First-principles data

NbCo5 intermetallic [Cmmm] | DFT-r2SCAN | L* 83 | CIELAB a* 1 | color parameter b* -1 | C* value in CIELAB color space 1
Ca3AgZn3 intermetallic [C2/m] | DFT-r2SCAN | L* 88 | CIELAB a* 1 | color parameter b* 3 | C* value in CIELAB color space 3